Task: estimate the DFT-PBE result for CsRbSe (P4/nmm).
Answer: net magnetic moment μ 0.00 μB per atom